First-principles data

1. Pd6SnSb (P4/mmm), interstitial He: r²SCAN binding energy of one added He atom -3.53 eV, volume that one added He atom takes up 17.1 Å³, change of the cell's net moment with one He atom added 0.00 μB
2. inverse perovskite InNSc3, He_{i}: r²SCAN binding energy of one added He atom -2.77 eV, volume that one added He atom takes up 6.5 Å³, change of the cell's net moment with one He atom added 0.00 μB
3. CSc2 (No. 166), He_{i}: r²SCAN binding energy of one added He atom -1.48 eV, volume that one added He atom takes up 5.3 Å³, change of the cell's net moment with one He atom added -0.14 μB
4. PW (No. 187), He_{i}: r²SCAN binding energy of one added He atom -4.52 eV, volume that one added He atom takes up 6.1 Å³, change of the cell's net moment with one He atom added 0.00 μB
5. Nb14S5 (No. 62), He_{i}: r²SCAN binding energy of one added He atom -3.00 eV, volume that one added He atom takes up 7.2 Å³, change of the cell's net moment with one He atom added 0.00 μB
6. Sn5Sr3 (No. 63), He_{i}: r²SCAN binding energy of one added He atom -1.03 eV, volume that one added He atom takes up 12.0 Å³, change of the cell's net moment with one He atom added 0.00 μB
7. Ti2ZnN (Cmcm), interstitial He: r²SCAN binding energy of one added He atom -2.34 eV, volume that one added He atom takes up 6.5 Å³, change of the cell's net moment with one He atom added 0.00 μB
8. Hf4N5Ti (No. 166), He_{i}: r²SCAN (remark: in a cell of 30 atoms) binding energy of one added He atom -4.05 eV, volume that one added He atom takes up 7.3 Å³
9. D022 Al3Ti, He_{i}: r²SCAN binding energy of one added He atom -3.49 eV, volume that one added He atom takes up 8.4 Å³, change of the cell's net moment with one He atom added 0.00 μB
10. As2Rh4Sr (No. 136), He_{i}: r²SCAN binding energy of one added He atom -1.89 eV, volume that one added He atom takes up 4.8 Å³, change of the cell's net moment with one He atom added 0.00 μB
11. Hf2N3Sc (No. 164), He_{i}: r²SCAN binding energy of one added He atom -3.61 eV, volume that one added He atom takes up 5.2 Å³, change of the cell's net moment with one He atom added 0.00 μB
12. AlFe5 (No. 12), He_{i}: r²SCAN binding energy of one added He atom -4.09 eV, volume that one added He atom takes up 8.7 Å³, change of the cell's net moment with one He atom added 0.49 μB
13. Al4C4Hf (No. 164), He_{i}: r²SCAN binding energy of one added He atom -1.87 eV, volume that one added He atom takes up 3.1 Å³, change of the cell's net moment with one He atom added 0.00 μB
14. AgCu7 (No. 225), He_{i}: r²SCAN binding energy of one added He atom -3.39 eV, volume that one added He atom takes up 11.5 Å³, change of the cell's net moment with one He atom added 0.00 μB
15. AlCaNi3Zn (No. 187), He_{i}: r²SCAN binding energy of one added He atom -1.33 eV, volume that one added He atom takes up 4.1 Å³, change of the cell's net moment with one He atom added 0.00 μB
16. C4NSc8 (No. 166), He_{i}: r²SCAN binding energy of one added He atom -1.41 eV, volume that one added He atom takes up 2.4 Å³, change of the cell's net moment with one He atom added -1.76 μB
17. AgCu (No. 129), He_{i}: r²SCAN (remark: sensitive to the k-mesh) binding energy of one added He atom -2.83 eV
18. SbSc5Te5 (No. 12), He_{i}: r²SCAN binding energy of one added He atom -0.35 eV, volume that one added He atom takes up 4.8 Å³, change of the cell's net moment with one He atom added 0.00 μB
19. C2Hf8O (No. 12), He_{i}: r²SCAN binding energy of one added He atom -2.59 eV, volume that one added He atom takes up 4.5 Å³, change of the cell's net moment with one He atom added 0.00 μB
20. Hf2S3 (No. 12), He_{i}: LDA binding energy of one added He atom -0.38 eV, volume that one added He atom takes up 4.6 Å³, change of the cell's net moment with one He atom added 0.00 μB
21. Hf2NTi (No. 71), He_{i}: r²SCAN binding energy of one added He atom -3.00 eV, volume that one added He atom takes up 5.0 Å³, change of the cell's net moment with one He atom added 0.00 μB
22. Fe7Ni5 (Cmmm), interstitial He: r²SCAN binding energy of one added He atom -4.44 eV, volume that one added He atom takes up 7.4 Å³, change of the cell's net moment with one He atom added 0.18 μB
23. S4Sc3 (No. 139), He_{i}: r²SCAN binding energy of one added He atom -0.54 eV, volume that one added He atom takes up 3.0 Å³, change of the cell's net moment with one He atom added 0.00 μB
24. SiTi5 (No. 155), He_{i}: r²SCAN binding energy of one added He atom -2.76 eV, volume that one added He atom takes up 19.1 Å³, change of the cell's net moment with one He atom added 0.00 μB
25. Si3Y4Zn (No. 25), He_{i}: r²SCAN binding energy of one added He atom -1.42 eV, volume that one added He atom takes up 3.2 Å³, change of the cell's net moment with one He atom added -0.39 μB
26. Hf3S (Cmcm), interstitial He: r²SCAN (remark: in a cell of 24 atoms) binding energy of one added He atom -2.75 eV, volume that one added He atom takes up 13.7 Å³
27. Hf5TiC5 (C2/m), interstitial He: r²SCAN binding energy of one added He atom -2.97 eV, volume that one added He atom takes up 3.6 Å³, change of the cell's net moment with one He atom added 0.00 μB
28. B2 MgRh, He_{i}: r²SCAN binding energy of one added He atom -3.15 eV
29. CuGa3Sc4 (No. 166), He_{i}: r²SCAN (remark: in a cell of 24 atoms) binding energy of one added He atom -2.40 eV, volume that one added He atom takes up 8.6 Å³
30. PRuTa (No. 62), He_{i}: r²SCAN binding energy of one added He atom -4.56 eV, volume that one added He atom takes up 6.6 Å³, change of the cell's net moment with one He atom added 0.00 μB
31. N6W5 (No. 193), He_{i}: r²SCAN binding energy of one added He atom -1.11 eV, volume that one added He atom takes up 1.8 Å³, change of the cell's net moment with one He atom added 0.00 μB
32. N8Y5Zr3 (No. 166), He_{i}: r²SCAN binding energy of one added He atom -2.71 eV, volume that one added He atom takes up 4.1 Å³, change of the cell's net moment with one He atom added 0.00 μB